DFT results

- YCu$_{2}$Sn (space group No. 225): r2SCAN calculated band gap 0.00 eV
- TiNi2 (space group Fd-3m): HSE06 density of states within about 0.2 eV of the Fermi level 0.538 states/eV per atom
- CdPb$_{2}$SSe$_{2}$ (space group No. 36): PBEsol elastic Debye temperature 181.1 K
- In$_{4}$Al$_{2}$AsSb$_{5}$ (space group No. 156), +2% biaxial strain in the (0001) plane: PET-OMat-S (machine-learned potential) volume 34.2 Å³ per atom
- cinnabar-type cadmium telluride, +0.5% uniaxial strain along [1-100]: Stillinger-Weber (force field) energy relative to the unstrained cell 0.058 meV/atom, uniaxial stress, positive in tension 0.117 GPa
- ZrTiTa$_{2}$Si$_{2}$ (space group No. 99): r2SCAN lowest optical phonon at the zone centre (negative if imaginary) 130.8 cm⁻¹
- ZnCd$_{3}$Se$_{2}$Te$_{2}$ (space group No. 35): r2SCAN density 5.599 g/cm³, mean distance to the nearest neighbour 2.606 Å, lattice constant a 8.793 Å, lattice constant b 8.861 Å, lattice constant c 6.211 Å, mean distance from the Zn site to its 4 nearest neighbours 2.575 Å
- C$_{2}$INO (space group No. 2), at 4 GPa: LDA calculated band gap 1.24 eV
- Al5AsSb4 (space group Imm2), at 2 GPa: HSE06 calculated band gap 1.52 eV
- La$_{2}$Rh$_{3}$Ge (space group No. 166), -3% biaxial strain in the (0001) plane: HSEsol density of states within about 0.2 eV of the Fermi level 0.419 states/eV per atom, energy relative to the unstrained cell 22.91 meV/atom, mean in-plane stress, positive in tension -7.174 GPa
- EuCuSF (space group No. 129): HSE06 (remark: without LO-TO splitting) highest zone-center phonon 314 cm⁻¹
- HgSe (space group P3221): HSE06 (remark: doubtful: two programs disagree under PBEsol) mean distance to the nearest neighbour 2.486 Å, shortest distance from Se to its first shell of neighbours 2.486 Å, longest distance from Se to its first shell of neighbours 2.486 Å